{"formula": "gas-phase oxidative addition of HCl to RhCl(PF3)2 to form RhHCl2(PF3)2", "xc": "ωB97X-D3(BJ)", "entropy change of the reaction at 298 K and 1 bar [J/(mol K)]": -151.5, "ΔZPE of reaction [kJ mol⁻¹]": 8.1}
{"formula": "the gas-phase reaction Hf(CH3O)3Cp + cyclo[OSiH2OSiH2OSiH2] → Hf(OSiH2OSiH2OSiH2(cyclo[CHCHCHCHCH]))(CH3O)3", "case": "second reactant: a molecular model of a siloxane ring of three Si; surface modeled: silica", "xc": "ωB97X-D3(BJ)", "remark": "the new group bends back onto the metal, which a surface may not allow", "entropy change of the reaction at 298 K and 1 bar [J/(mol K)]": -176.9, "ΔZPE of reaction [kJ mol⁻¹]": 1.4}
{"formula": "RhCl2 + SiH3Cl abstraction channel of the gas-phase RhCl3 + SiH3 reaction", "xc": "ωB97X-D3(BJ)", "remark": "a ground state's spin is unsure", "entropy change of the reaction at 298 K and 1 bar [J/(mol K)]": -8.9, "ΔZPE of reaction [kJ mol⁻¹]": 9.3}
{"formula": "gas-phase abstraction Ir(acac)(CO)2 + CH3 → Ir(CH3C(O)CHC(CH2)O)(CO)2 + CH4", "case": "acac: acetylacetonate", "xc": "ωB97X-D3(BJ)", "entropy change of the reaction at 298 K and 1 bar [J/(mol K)]": -6.9, "ΔZPE of reaction [kJ mol⁻¹]": 5.0}
{"formula": "gas-phase ligand exchange Rh(C2H4)2(acac) + Al(CH3)3 → Rh(C2H4)2(CH3) + Al(acac)(CH3)2", "case": "acac: acetylacetonate", "xc": "ωB97X-D3(BJ)", "entropy change of the reaction at 298 K and 1 bar [J/(mol K)]": 8.2, "ΔZPE of reaction [kJ mol⁻¹]": 0.0}
{"formula": "gas-phase insertion reaction of SiH2 with TaCl5 giving Ta(SiH2Cl)Cl4", "xc": "ωB97X-D3(BJ)", "remark": "the bond is only partly broken in the product", "entropy change of the reaction at 298 K and 1 bar [J/(mol K)]": -152.0, "ΔZPE of reaction [kJ mol⁻¹]": 17.0}
{"formula": "gas-phase reaction MoOCl4 + SiH3OH → Mo(OSiH3)(OH)Cl4", "case": "second reactant: a molecular model of a lone silanol, in its smallest model; surface modeled: silica", "xc": "ωB97X-D3(BJ)", "entropy change of the reaction at 298 K and 1 bar [J/(mol K)]": -162.4, "ΔZPE of reaction [kJ mol⁻¹]": 5.9}
{"formula": "gas-phase reaction Al(CH3CH(CH3)O)(CH3)2 + cyclo[OSiH2OSiH2] → Al(OSiH2OSiH2CH3)(CH3CH(CH3)O)(CH3)", "case": "second reactant: a molecular model of a siloxane ring of two Si; surface modeled: silica", "xc": "ωB97X-D3(BJ)", "remark": "the new group bends back onto the metal, which a surface may not allow", "entropy change of the reaction at 298 K and 1 bar [J/(mol K)]": -181.2, "ΔZPE of reaction [kJ mol⁻¹]": 9.2}
{"formula": "gas-phase insertion reaction of SiCl2 with MoO2F2 giving MoO2(SiCl2F)F", "xc": "ωB97X-D3(BJ)", "remark": "a species has a lower, rearranged form", "entropy change of the reaction at 298 K and 1 bar [J/(mol K)]": -158.6, "ΔZPE of reaction [kJ mol⁻¹]": 5.7}
{"formula": "the gas-phase reaction HfI4 + B(OH)(OSiH3)2 → Hf(OB(OSiH3)2)I3 + HI", "case": "second reactant: a molecular model of boron's hydroxyl; surface modeled: silica", "xc": "ωB97X-D3(BJ)", "remark": "the new group bends back onto the metal, which a surface may not allow", "entropy change of the reaction at 298 K and 1 bar [J/(mol K)]": -13.1, "ΔZPE of reaction [kJ mol⁻¹]": -14.6}
{"formula": "gas-phase oxidative addition of Si2H6 to Ir(CH2CHCH2)(CO)2 to form Ir(CH2CHCH2)(SiH3)2(CO)2", "xc": "ωB97X-D3(BJ)", "entropy change of the reaction at 298 K and 1 bar [J/(mol K)]": -175.0, "ΔZPE of reaction [kJ mol⁻¹]": 11.3}
{"formula": "metathesis reaction ScBr3 + AlH3 → ScHBr2 + AlH2Br in the gas phase", "xc": "ωB97X-D3(BJ)", "entropy change of the reaction at 298 K and 1 bar [J/(mol K)]": 29.2, "ΔZPE of reaction [kJ mol⁻¹]": -0.5}
{"formula": "gas-phase conversion of Ti(N(CH3)2)4 to Ti(N(CH3)2)3(SiH3) by Si2H6 with elimination of SiH3N(CH3)2", "xc": "ωB97X-D3(BJ)", "entropy change of the reaction at 298 K and 1 bar [J/(mol K)]": 14.8, "ΔZPE of reaction [kJ mol⁻¹]": 5.1}
{"formula": "gas-phase abstraction pathway from HfF4 + H to HfF3 + HF", "xc": "ωB97X-D3(BJ)", "entropy change of the reaction at 298 K and 1 bar [J/(mol K)]": 51.0, "ΔZPE of reaction [kJ mol⁻¹]": 17.3}
{"formula": "the gas-phase ligand exchange WF6 + SiH2Cl2 → WHF5 + SiHCl2F", "xc": "ωB97X-D3(BJ)", "entropy change of the reaction at 298 K and 1 bar [J/(mol K)]": 41.3, "ΔZPE of reaction [kJ mol⁻¹]": -0.1}
{"formula": "the gas-phase addition RuO4 + H2O → RuO3(OH)2", "xc": "ωB97X-D3(BJ)", "remark": "a species has a lower, rearranged form", "entropy change of the reaction at 298 K and 1 bar [J/(mol K)]": -132.7, "ΔZPE of reaction [kJ mol⁻¹]": 11.2}
{"formula": "gas-phase abstraction pathway from SnCl4 + H to SnCl3 + HCl", "xc": "ωB97X-D3(BJ)", "entropy change of the reaction at 298 K and 1 bar [J/(mol K)]": 56.6, "ΔZPE of reaction [kJ mol⁻¹]": 13.3}
{"formula": "metathesis reaction NbBr5 + Al(CH3)3 → Nb(CH3)Br4 + Al(CH3)2Br in the gas phase", "xc": "ωB97X-D3(BJ)", "entropy change of the reaction at 298 K and 1 bar [J/(mol K)]": 15.7, "ΔZPE of reaction [kJ mol⁻¹]": 3.6}
{"formula": "reaction of NbCl5 with HCOOH to form Nb(HCOO)Cl4 and HCl in the gas phase", "xc": "ωB97X-D3(BJ)", "entropy change of the reaction at 298 K and 1 bar [J/(mol K)]": -23.0, "ΔZPE of reaction [kJ mol⁻¹]": -10.6}
{"formula": "gas-phase ligand exchange Cu(iPr-amd) + SiH2Cl2 → CuCl + SiH2ClN(C(CH3)(NCH(CH3)2))(CH(CH3)2)", "case": "iPr-amd: N,N'-diisopropylacetamidinate", "xc": "ωB97X-D3(BJ)", "entropy change of the reaction at 298 K and 1 bar [J/(mol K)]": -22.9, "ΔZPE of reaction [kJ mol⁻¹]": 5.3}
{"formula": "gas-phase reaction SiCl3(CH2CH2CH3) + Si(OH)(OSiH3)3 → Si(OSiH3)3(OSiCl2(CH2CH2CH3)) + HCl", "case": "second reactant: a molecular model of a lone silanol; surface modeled: silica", "xc": "ωB97X-D3(BJ)", "entropy change of the reaction at 298 K and 1 bar [J/(mol K)]": -68.2, "ΔZPE of reaction [kJ mol⁻¹]": -6.9}
{"formula": "gas-phase abstraction Ru(CH2CHCHCH2)(PhEt) + Cl → Ru(cyclo[C(CH2CH2)CHCHCHCHCH])(CH2CHCHCH2) + HCl", "case": "PhEt: ethylbenzene", "xc": "ωB97X-D3(BJ)", "entropy change of the reaction at 298 K and 1 bar [J/(mol K)]": 26.7, "ΔZPE of reaction [kJ mol⁻¹]": -21.2}
{"formula": "reaction of SnCl4 with SiHCl3 to form Sn(SiCl3)Cl3 and HCl in the gas phase", "xc": "ωB97X-D3(BJ)", "entropy change of the reaction at 298 K and 1 bar [J/(mol K)]": -7.4, "ΔZPE of reaction [kJ mol⁻¹]": -6.4}
{"formula": "reaction of NiCl2 with SiH4 to form Ni(SiH3)Cl and HCl in the gas phase", "xc": "ωB97X-D3(BJ)", "entropy change of the reaction at 298 K and 1 bar [J/(mol K)]": 33.1, "ΔZPE of reaction [kJ mol⁻¹]": -4.1}
{"formula": "gas-phase abstraction Ru(chd)(CO)3 + CH3 → Ru(cyclo[CH2CHCHCHCHCH])(CO)3 + CH4", "case": "chd: 1,3-cyclohexadiene", "xc": "ωB97X-D3(BJ)", "entropy change of the reaction at 298 K and 1 bar [J/(mol K)]": 12.5, "ΔZPE of reaction [kJ mol⁻¹]": 2.5}
{"formula": "reaction of Al(C2H5)3 with SiH4 to form Al(C2H5)2(SiH3) and C2H6 in the gas phase", "xc": "ωB97X-D3(BJ)", "entropy change of the reaction at 298 K and 1 bar [J/(mol K)]": 21.8, "ΔZPE of reaction [kJ mol⁻¹]": 9.2}
{"formula": "gas-phase ligand exchange Ru(EtCp)2 + Al(CH3)3 → Ru(EtCp)(CH3) + Al(EtCp)(CH3)2", "xc": "ωB97X-D3(BJ)", "entropy change of the reaction at 298 K and 1 bar [J/(mol K)]": 36.6, "ΔZPE of reaction [kJ mol⁻¹]": -3.9}
{"formula": "gas-phase oxidative addition of SiH4 to RhCl(CO) to form RhH(SiH3)Cl(CO)", "xc": "ωB97X-D3(BJ)", "entropy change of the reaction at 298 K and 1 bar [J/(mol K)]": -130.8, "ΔZPE of reaction [kJ mol⁻¹]": 8.9}
{"formula": "reaction of WCl6 with HCOOH to form W(HCOO)Cl5 and HCl in the gas phase", "xc": "ωB97X-D3(BJ)", "entropy change of the reaction at 298 K and 1 bar [J/(mol K)]": 14.2, "ΔZPE of reaction [kJ mol⁻¹]": -13.3}
{"formula": "the gas-phase insertion NbF5 + SiCl2 → Nb(SiCl2F)F4", "xc": "ωB97X-D3(BJ)", "entropy change of the reaction at 298 K and 1 bar [J/(mol K)]": -146.7, "ΔZPE of reaction [kJ mol⁻¹]": 6.3}
{"formula": "gas-phase oxidative addition of NH3 to Co(CO)3 to form CoH(NH2)(CO)3", "xc": "ωB97X-D3(BJ)", "remark": "a species has a lower, rearranged form", "entropy change of the reaction at 298 K and 1 bar [J/(mol K)]": -135.2, "ΔZPE of reaction [kJ mol⁻¹]": -0.1}
{"formula": "gas-phase reaction WF6 + Si(OH)(OSiH3)3 → W(OSi(OSiH3)3)F5 + HF", "case": "second reactant: a molecular model of a lone silanol; surface modeled: silica", "xc": "ωB97X-D3(BJ)", "entropy change of the reaction at 298 K and 1 bar [J/(mol K)]": -36.1, "ΔZPE of reaction [kJ mol⁻¹]": -4.5}